Computed values

Within optB88-vdW//rev-vdW-DF2, HI on W(110) (remark: the same calculation in rev-vdW-DF2 missed its lab check) is found to have an adsorption energy E_ads (negative = bound) of -0.79 eV.
Si(NMe2)4 adsorbed on hydroxylated α-Al2O3(0001), with 15.3 bridging OH per nm² (intact molecule, surface coverage 0.73 nm^-2) was studied in HSE06-D3//r2SCAN+rVV10 (remark: not checked against measurements), where its adsorption energy (negative if bound) equals -1.02 eV.